DFT results

With rev-vdW-DF2, we obtain for a 4-layer stack of H-MoTe2 in AbA BcB CaC AbA stacking (sites lettered from the bottom, anions in capitals, doped by two symmetric gates, carriers at 300 K, atoms held fixed) (remark: not checked against measurements) a share of the conduction electrons in layer 3 from the bottom at n2D = 1×10¹³ cm⁻² of 0.22, a share of the conduction electrons in layer 4 from the bottom at n2D = 1×10¹³ cm⁻² of 0.07, a share of the conduction electrons in layer 1 from the bottom at n2D = 3×10¹³ cm⁻² of 0.32, a share of the conduction electrons in layer 2 from the bottom at n2D = 3×10¹³ cm⁻² of 0.32, a share of the conduction electrons in layer 3 from the bottom at n2D = 3×10¹³ cm⁻² of 0.23 and a share of the conduction electrons in layer 4 from the bottom at n2D = 3×10¹³ cm⁻² of 0.12.

With r2SCAN+rVV10, we obtain for the AbA BcB AbA BcB polytype of 4-layer WSe2 (sites lettered from the bottom, anions in capitals, doped by two symmetric gates, carriers at 300 K, atoms held fixed) (remark: not checked against measurements) a share of the conduction electrons in layer 3 from the bottom at n2D = 1×10¹³ cm⁻² of 0.36, a share of the conduction electrons in layer 4 from the bottom at n2D = 1×10¹³ cm⁻² of 0.16, a share of the conduction electrons in layer 1 from the bottom at n2D = 3×10¹³ cm⁻² of 0.27, a share of the conduction electrons in layer 2 from the bottom at n2D = 3×10¹³ cm⁻² of 0.22, a share of the conduction electrons in layer 3 from the bottom at n2D = 3×10¹³ cm⁻² of 0.28 and a share of the conduction electrons in layer 4 from the bottom at n2D = 3×10¹³ cm⁻² of 0.22.